Computed values

[LDA] (001)-oriented SnSiGe2 surface (C2/m, monoclinic), 7.1 Å film with H-terminated surfaces: electron affinity = 3.93 eV
[HSE06@PBE] (010)-oriented CsCNO surface (Pnma, orthorhombic), 9.6 Å thick: electron affinity = 0.89 eV
[rev-vdW-DF2] Hf3SSe5 (Cm), sheet, 1 layer: electron affinity = 5.12 eV
[LDA] GeBiSbTe4 (P21/m), sheet, 1 layer: electron affinity = 4.41 eV
[PBE0@PBE] YNbO4 (P2/c), (001) surface, 5.3 Å film: electron affinity = 2.02 eV
[HSE06] (001)-oriented TiGeO4 surface (P2_1/c, monoclinic), 4.9 Å thick: electron affinity = 4.06 eV
[PBEsol] LiAgF4 (P21/c), (001) surface, 12.1 Å film: electron affinity = 7.77 eV
[PBE+D3(BJ)] GaIn2NAs2 (I-4m2), (100) surface, 4.0 Å film: electron affinity = 4.25 eV